Calculated properties

La on Zr's site next to Nb on Zr's site in monoclinic ZrO2 (P21/c) (charge +1, spin 1/2, about C1 symmetry, nucleus: Zr with 7 O at 2.01 to 2.50 Å, 2.21 Å from the atom with the most spin) was studied in DD-PBE0 on HSE06 geometries (remark: a lower, rearranged state exists; the isotropic part lacks core polarization), where its axial hyperfine parameter b of ⁹¹Zr (defined by A∥ = a + 2b) equals -1.01 MHz.
inward diffusion of F at the Al-terminated NiAl(100) surface (the most weakly bound atom of an adsorbed layer of 10.6 F atoms/nm² (7 per cell), with the others left on the surface, from its most stable site on the surface to that up to 2.15 Å deep) was studied in rev-vdW-DF2 + harmonic transition-state theory (remark: not checked against measurements; metastable, as a structure with a displaced host atom lies lower; a lower minimum on the outer side makes the barrier from there higher; rough, as the saddle is mainly a motion of other atoms; the saddle leads to a state with a displaced host atom), where its rate constant at 200 °C expressed as log₁₀(k/s⁻¹) equals -8.3, its rate constant at 300 °C expressed as log₁₀(k/s⁻¹) equals -4.8 and its rate constant at 400 °C expressed as log₁₀(k/s⁻¹) equals -2.3.
Within ωB97M-V/SMD//B3LYP-D4 with no outer waters, the aqueous species Au(C₃H₃N₂)₂⁻ (linear, singlet, ligand bound by 2 ring N; ligand, in any protonation state: pyrazole) is found to have a highest occupied orbital eigenvalue ε_H of -8.677 eV, an E(LUMO) (may correspond to a diffuse state) of 1.357 eV, a ΔG_solv (implicit solvent) of -202.2 kJ mol⁻¹ and a dipole moment about the center of mass of 3.84 D.
The band of the antisymmetric deformation of CH3 bonded to C (2 modes per cell) at the reacting site after the step O-SiMe3* + ZnEt2 → O-ZnEt* + SiMe3Et (earlier: SiMe3(NMe2) binds at O-H and loses NMe2 as HNMe2) on surface-hydroxylated α-Al₂O₃(0001) with bridge-bonded OH at an areal density of 15.3 nm⁻² (cell area 1.4 nm²) was studied in r2SCAN+rVV10 (remark: such values missed their lab check in r2SCAN+rVV10; the product may have lower forms), where its harmonic freq. (intensity-weighted avg.) equals 1489 cm⁻¹ and its ω_harm (D in place of H) equals 1073 cm⁻¹.
Within ωB97M-V on a saddle from the learned potential OrbMol-v2, the gas-phase ligand exchange VOCl3 + Al(N(CH3)2)3 → VO(N(CH3)2)Cl2 + Al(N(CH3)2)2Cl (remark: not checked against measurements; DFT didn't confirm this saddle) is found to have an electronic energy of the transition state for step 2 of 2 on the singlet pathway relative to the separated reactants of -123.8 kJ mol⁻¹.
Within ωB97X-D3(BJ), gaseous IrO(CH2CHCH2)(CO)2 is found to have a dipole moment of 2.85 D.
Within LAK on r2SCAN geometries, a Ga atom (bonded to 4 O; 2.38 Å from the defect) at interstitial H (charge -1; as a hydroxyl; nearest metals Ga at 2.4 Å, In at 2.5 Å, Ga at 2.5 Å, Zn at 2.6 Å and Zn at 2.6 Å) in amorphous 5:1:6 indium-gallium-zinc oxide (remark: such values missed their lab check; a learned potential made the glass; it may ionize in a larger cell; metals trap two of the electrons, and in HSE06 such forms are almost never as stable as charge +1; includes a lasting rearrangement of the glass) is found to have a ⁷¹Ga quadrupolar coupling constant C_Q of 15.0 MHz.
An O atom (bonded to 1 Ga and 2 Zn; 3.92 Å from the defect) at interstitial H (charge +1; as a hydroxyl; nearest metals Ga at 2.3 Å, Zn at 2.3 Å, Ga at 2.6 Å, Ga at 2.7 Å and Ga at 2.8 Å) in amorphous Ga-Zn oxide (Ga:Zn = 5:1) was studied in r2SCAN (remark: such values missed their lab check; a learned potential made the glass; includes a lasting rearrangement of the glass), where its C_Q(¹⁷O) equals 5.35 MHz and its asymmetry parameter η of the electric field gradient tensor equals 0.34.
Within CCSD(T)//ωB97X-D3(BJ), the gas-phase dissociative electron attachment e⁻ + PMe2(tBu) → PMe(tBu)⁻ + CH3 (remark: not checked against measurements) is found to have a thermochemical onset at 0 K of 2.26 eV.
Within LAK on r2SCAN geometries, an O atom (bonded to 1 In, 1 Ga and 2 Zn; 3.15 Å from the defect) at an O vacancy holding two H (charge +2; as one H on metal and a hydroxyl; the missing O was bonded to 3 In and 1 Zn; nearest metals In at 2.2 Å, In at 2.4 Å, Zn at 2.5 Å, In at 3.1 Å and In at 3.2 Å) in amorphous 1:3:6 indium-gallium-zinc oxide (remark: such values missed their lab check; a learned potential made the glass) is found to have a C_Q(¹⁷O) of -1.21 MHz.
A W atom (in C5O5W; bonded to 5 C, and to 2 Pd of the surface) of reacted W(CO)6 (split into C5O5W (on Pd) and CO (on Pd)) on adsorbate-free Pd(111) (0.95 nm⁻² coverage) was studied in RPBE ΔSCF on r2SCAN+rVV10 geometries (remark: its lab check passed, but had no case like this; its calibration, in a metal, may not carry over; other products may be lower; less sure for a transition metal in a compound), where its W 4f7/2 core-level binding energy relative to E_F (calibrated against one experimental peak) equals 31.06 eV.
Tl-doped 4H-SiC (P6₃mc, 1.3×10²¹ cm⁻³, 2.78% of C sites substituted) (periodic supercell, dopant charge state q = 0, h site next to 4 Si, undoped r2SCAN cell parameters, site point group 3m, SOC not included) was studied in r2SCAN (remark: not checked against measurements; another form is close in energy, and other methods may prefer it), where its theoretical average energy above E_V of the second-lowest majority-spin defect band in the gap equals 1.48 eV, its theoretical E_min − E_VBM of the second-lowest majority-spin impurity band in the gap equals 1.25 eV, its theoretical top edge of the second-lowest spin-majority impurity band in the band gap relative to the valence band maximum equals 2.18 eV, its occupation of the second-lowest majority-spin in-gap impurity band equals 97 %, its percentage of the second-lowest majority-spin gap impurity band residing on the Tl atom equals 30 % and its projected weight on the thallium dopant's neighbours of the second-lowest majority-spin impurity band in the band gap equals 25 %.